First-principles data

r2SCAN predicts that the (110) surface of FePd2Zn [P4/mmm] (5.9 Å film) has a density of states within about 0.2 eV of the Fermi level of 0.530 states/eV per atom, a spin polarisation near the Fermi level of -58.51 % and a largest spin moment on one atom of 3.394 μB.

PBEsol predicts that the (11-20) surface of Rh2Co5Ni [R3m] (6.4 Å film) has a density of states within about 0.2 eV of the Fermi level of 1.284 states/eV per atom, a spin polarisation near the Fermi level of -49.15 % and a largest spin moment on one atom of 1.973 μB.

PBEsol gives a thin (010)-oriented layer of Ge3O4 (thickness ~12 Å, Se replacing the outermost O atoms) a density of states within about 0.2 eV of the Fermi level of 0.077 states/eV per atom.

r2SCAN predicts that the Hf6NiSe2(10-10) surface [P-62m, hexagonal] (12.7-Å-thick slab) has a density of states within about 0.2 eV of the Fermi level of 0.793 states/eV per atom.